Calculated properties

[rev-vdW-DF2] CHCHCH adsorbate on Al/Cu-terminated θ-phase CuAl2(101) (remark: the surface itself rearranges): shortest bond from adsorbate C to surface Al = 2.00 Å, shortest bond from adsorbate C to surface Cu = 2.11 Å, C-H bond length within the adsorbate = 1.10 Å, longest C-C bond length within the adsorbate = 1.43 Å
[rev-vdW-DF2] CH2N on Al-terminated Ni2Al3(10-11): shortest bond from adsorbate C to surface Al = 2.03 Å, shortest bond from adsorbate N to surface Al = 1.92 Å, C-H bond length within the adsorbate = 1.10 Å, C-N bond length within the adsorbate = 1.51 Å